- Y2N (0001) surface [#166]: r2SCAN meta-GGA surface energy σ 0.9 J/m^2